Sr-Ag-In compound Sr3Ag2In9 (C2/m), In(Sr)^{×} center (17-fold site), periodic cell with 28 atoms; r²SCAN; average outward relaxation of the first-neighbor shell around the defect -0.025 Å; greatest distance moved by any host atom 0.132 Å
manganese cobalt silicide Mn2CoSi (I4/mmm), Co(Si)^{×} center, periodic cell with 32 atoms; r²SCAN; average outward relaxation of the first-neighbor shell around the defect 0.027 Å; greatest distance moved by any host atom 0.061 Å
Ti-Mo-Ni compound Ti4MoNi (P4/mmm), Mo(Ti)^{×} center (next to 4 Mo, 1 Ni and 9 Ti), periodic cell with 24 atoms; r²SCAN; average outward relaxation of the first-neighbor shell around the defect -0.018 Å; greatest distance moved by any host atom 0.048 Å
HfTiN2 (R-3m), neutral Hf vacancy, 28-atom cell; r²SCAN; average outward relaxation of the first-neighbor shell around the defect 0.072 Å; greatest distance moved by any host atom 0.149 Å
HBiSe2O6 (Cmc21), V(O)^{×} center (site 3 of 4), periodic cell with 60 atoms; rVV10; average outward relaxation of the first-neighbor shell around the defect -0.271 Å; greatest distance moved by any host atom 1.332 Å
Ca-Zr-Ir compound CaZrIr2 (P4/mmm), Ca(Zr)^{×} center, periodic cell with 32 atoms; r²SCAN; average outward relaxation of the first-neighbor shell around the defect 0.090 Å; greatest distance moved by any host atom 0.091 Å
Ag-Cu-In compound AgCu4In (F-43m), In(Cu)^{×} center, periodic cell with 24 atoms; r²SCAN; average outward relaxation of the first-neighbor shell around the defect 0.075 Å; greatest distance moved by any host atom 0.125 Å
cerium palladium antimonide CePdSb2 (P4/nmm), V(Pd)^{×} center, periodic cell with 32 atoms; r²SCAN; average outward relaxation of the first-neighbor shell around the defect -0.107 Å; greatest distance moved by any host atom 0.114 Å
Fr-Rb-Au compound FrRb2Au3 (P4/mmm), V(Fr)^{×} center, periodic cell with 24 atoms; r²SCAN; average outward relaxation of the first-neighbor shell around the defect 0.178 Å; greatest distance moved by any host atom 0.530 Å
Y2Co3Ge (R-3m), neutral Co-on-Y antisite, 24-atom cell; r²SCAN; average outward relaxation of the first-neighbor shell around the defect -0.059 Å; greatest distance moved by any host atom 0.385 Å
tungsten palladium nickel germanide WPdNi2Ge2 (P4mm), Pd(Ni)^{×} center, periodic cell with 24 atoms; r²SCAN; average outward relaxation of the first-neighbor shell around the defect 0.048 Å; greatest distance moved by any host atom 0.111 Å
barium iron rhodium phosphide BaFeRhP2 (I-4m2), Rh(Fe)^{×} center, periodic cell with 25 atoms; r²SCAN; average outward relaxation of the first-neighbor shell around the defect 0.118 Å; greatest distance moved by any host atom 0.130 Å
gold antimonide Au7Sb3 (P-1), V(Au)^{×} center (site 1 of 4), periodic cell with 30 atoms; GGA-PBEsol; average outward relaxation of the first-neighbor shell around the defect -0.052 Å; greatest distance moved by any host atom 0.230 Å
Fe-Ir compound Fe3Ir (R-3m), V(Fe)^{×} center, periodic cell with 32 atoms; r²SCAN; average outward relaxation of the first-neighbor shell around the defect -0.062 Å; greatest distance moved by any host atom 0.070 Å
Hf3Zr3ZnBi2 (P31m), neutral Bi-on-Zr antisite, 27-atom cell; r²SCAN; average outward relaxation of the first-neighbor shell around the defect 0.042 Å; greatest distance moved by any host atom 0.233 Å
Ag-Cu compound Ag5Cu3 (P-4m2), V(Ag)^{×} center (site 2 of 4), periodic cell with 32 atoms; r²SCAN; average outward relaxation of the first-neighbor shell around the defect -0.053 Å; greatest distance moved by any host atom 0.157 Å
La-Y-Sn compound La2YSn (P4/mmm), V(Y)^{×} center, periodic cell with 32 atoms; r²SCAN; average outward relaxation of the first-neighbor shell around the defect -0.102 Å; greatest distance moved by any host atom 0.235 Å
La-Au-Al compound LaAuAl (Imm2), La(Au)^{×} center, periodic cell with 24 atoms; r²SCAN; average outward relaxation of the first-neighbor shell around the defect 0.163 Å; greatest distance moved by any host atom 0.339 Å
B6P3AsSb2 (Cm), P(B)^{×} center (next to 4 P), periodic cell with 36 atoms; r²SCAN; average outward relaxation of the first-neighbor shell around the defect 0.246 Å; greatest distance moved by any host atom 0.267 Å
YGe2TaO8 (I-4m2), V(Ge)^{×} center (site 1 of 2), periodic cell with 36 atoms; r²SCAN; average outward relaxation of the first-neighbor shell around the defect 0.070 Å; greatest distance moved by any host atom 0.322 Å
Rh-Zn-Al compound RhZn2Al6 (P31m), V(Al)^{×} center (13-fold site), periodic cell with 27 atoms; r²SCAN; average outward relaxation of the first-neighbor shell around the defect -0.022 Å; greatest distance moved by any host atom 0.267 Å
Sr2Zn2Sb2O (P63/mmc), Sr(Zn)^{×} center, periodic cell with 42 atoms; r²SCAN (remark: doubtful: the result may have an error that comes from the set-up or the analysis); average outward relaxation of the first-neighbor shell around the defect 0.209 Å
thallium bismuth chloride TlBi2Cl7 (P-1), V(Cl)^{×} center (site 5 of 7), periodic cell with 40 atoms; GGA-PBEsol; average outward relaxation of the first-neighbor shell around the defect 0.517 Å; greatest distance moved by any host atom 1.136 Å
lithium palladium antimonide Li2PdSb (F-43m), V(Li)^{×} center (next to 4 Li and 4 Pd), periodic cell with 32 atoms; r²SCAN; average outward relaxation of the first-neighbor shell around the defect -0.129 Å